Simulation summary

We ran r²SCAN with semicore states on an O atom (bonded to 1 In, 1 Ga and 1 Zn at 1.82 to 2.05 Å) in glassy InGaZnO<sub>4</sub> (undefected host, quenched structure no. 5) (remark: such values missed their lab check; a learned potential made the glass) and found that its ¹⁷O quadrupole coupling C_Q (eQV_zz/h) is 4.67 MHz.